Simulation summary

r2SCAN gives Ca2Ag4In3 (Cmce) a formation enthalpy of -0.31 eV atom⁻¹.
r2SCAN+U shifted to the HSE06 gap gives monoclinic Na$_{2}$V(CO$_{3}$)(PO$_{4}$) (P2$_{1}$, no. 4) a n$_{b}$(589 nm) of 1.61, a n(589 nm) at 24° from the a axis of 1.61 and a principal index of refraction at λ = 589 nm with vibration direction 22° from c of 1.69.
r2SCAN predicts that monoclinic Ta-Pd-Zn compound TaPd$_{8}$Zn$_{2}$ (C2/m, no. 12) has a real permittivity ε′ at 633 nm of -0.41 and an Im(ε) at 633 nm of 29.
r2SCAN+U+rVV10 predicts that TlMnNpBr6 (P-31c) has a Mn-projected spin moment magnitude from a calculation with spin-orbit coupling of 4.55 μ_B and a Np-projected spin moment magnitude from a calculation with spin-orbit coupling of 3.62 μ_B.
r2SCAN predicts that triclinic NH$_{4}$Ge$_{3}$O$_{4}$(BO$_{4}$) (P$\bar{1}$, no. 2) has an effective electron mass at 22° to the a* axis of 0.47 m_e, an electron effective mass along an axis tilted 7 degrees from [011] of 0.52 m_e and an electron effective mass along an axis tilted 11 degrees from [11$\bar{1}$] of 0.54 m_e.
r2SCAN predicts that cubic zinc(II) oxide (ZnO) (Pm$\bar{3}$n, no. 223) has an average volume of zinc atoms by Bader partitioning of 12.3 Å^3 and an average volume of oxygen atoms by Bader partitioning of 15.5 Å^3.
r2SCAN predicts that tetragonal neptunium nickel silicide (NpNiSi$_{3}$) (I4mm, no. 107) has a Bader partial charge averaged over Np sites of 1.42 e, a Bader partial charge averaged over Ni sites of -0.91 e and a Bader partial charge averaged over Si sites of -0.17 e.
r2SCAN+rVV10 gives SrLaCuTe3 (Cmcm) (remark: elastically unstable) a stiffness coefficient c$_{44}$ of -0.5 GPa, a stiffness coefficient c$_{55}$ of 23.1 GPa and a stiffness coefficient c$_{66}$ of 29.3 GPa.